Computed values

1. HfCp(NMe2)3 adsorbed on bare α-quartz SiO2(0001), closed by siloxane bridges, coverage 0.70 per nm², intact: r2SCAN+rVV10 energy cost of deforming the surface to its adsorbed geometry 0.01 eV, adsorbate deformation energy 0.07 eV, interaction energy between the deformed adsorbate and the deformed surface -0.71 eV, nonlocal vdW term of the adsorption energy -0.55 eV
2. Pt(MeCp)Me3 adsorbed on hydroxylated monoclinic HfO2(-111), with 2.3 terminal OH and 2.3 bridging OH per nm², coverage 0.76 per nm², intact: r2SCAN+rVV10 energy cost of deforming the surface to its adsorbed geometry 0.12 eV, adsorbate deformation energy 0.07 eV, interaction energy between the deformed adsorbate and the deformed surface -1.21 eV, nonlocal vdW term of the adsorption energy -0.61 eV
3. SiH(NMe2)3 adsorbed on amorphous Al2O3 with 7.2 OH per nm², molecular adsorption, coverage 0.90 nm⁻²: r2SCAN+rVV10 (remark: one small patch, and a learned potential made the glass; the surface is metastable, as it has a lower form) energy cost of deforming the surface to its adsorbed geometry 0.81 eV, adsorbate deformation energy 0.71 eV, interaction energy between the deformed adsorbate and the deformed surface -2.90 eV, nonlocal vdW term of the adsorption energy -0.68 eV